When potassium tungsten oxide (K₄W₃O₁₀) (I4/mmm) is calculated with r²SCAN, the formation energy is -2.33 eV per atom.